Computed values

Fe2Pt2Pd5 (010) surface (space group C2/m), thickness t = 5.7 Å
functional: HISS
remark: doubtful: the cells may be in different spin or electronic states, so their differences needn't come from the stated change
net magnetization: 1.04 μ_B/atom

Rb2NaRuF6 (space group Fm-3m)
functional: BEEF-vdW
net magnetization: 0.10 μ_B/atom

Ta2VO6 (11-20) surface (space group P-31m), thickness t = 7.7 Å
functional: LDA+U
net magnetization: 0.26 μ_B/atom

Co3AgCu2 (11-20) surface (space group P3m1), thickness t = 5.1 Å
functional: HSE06
net magnetization: 1.01 μ_B/atom

Cs2NaMnH6 (11-20) surface (space group P-3m1), thickness t = 9.3 Å
functional: HSE06
net magnetization: 0.20 μ_B/atom

GdPdSn (space group P-62m)
functional: r²SCAN
net magnetization: 2.41 μ_B/atom

Mg3La2Co2 (space group C2/m)
functional: PBEsol
net magnetization: 0.10 μ_B/atom

Sr2UNiO6 (space group Fm-3m)
functional: LDA+U
net magnetization: 0.20 μ_B/atom

W2Co3Ni3 (10-10) surface (space group R32), thickness t = 7.7 Å
functional: WC
net magnetization: 0.21 μ_B/atom

FeCo3Ni2 (space group P3m1), (11-20) surface, 7.4 Å film
functional: HSE06
net magnetization: 1.78 μ_B/atom

MnNiP (space group P4/nmm), (100) surface, 8.4 Å film
functional: r²SCAN
net magnetization: 1.19 μ_B/atom

TiCr2, (10-10)-oriented film, approximately 8 Å thick, with Fe on the outermost Cr sites
functional: r²SCAN
remark: doubtful
net magnetization: 0.22 μ_B/atom

Cr3C2 (0001) surface (space group R-3c), thickness t = 4.5 Å
functional: PBEsol+SOC
net magnetization: 0.37 μ_B/atom

IrNi4 (space group I4/m)
functional: HSE06
net magnetization: 0.85 μ_B/atom

La2Ir, (10-10) film, about 11 Å thick, with Ce for the outermost La
functional: PBEsol+SOC
net magnetization: 0.22 μ_B/atom

L12 DyAl3
functional: PBEsol+U
net magnetization: 1.16 μ_B/atom